Computed values

When Mg5CdO6 (space group Cm) is calculated with SevenNet-0 (machine-learned potential), the ΔEf is -2.37 eV per atom. When Cd2Zn2Se3Te (space group Pmm2) (sheared by +1.2% between the [001] and [010] axes) is calculated with HSE06@PBE, the theoretical minimum vertical band gap is 1.139 eV. We ran DFT-PBE on RuPb2 (space group Pnnm) (on the lattice of RuSb2) and found that its DOS within ~0.2 eV of EF is 0.504 states/eV per atom. When PdNiSi2 (space group P4mm) is calculated with DFT-PBE (remark: doubtful: it includes the strain energy of another functional's geometry), the ΔEf is -0.40 eV per atom.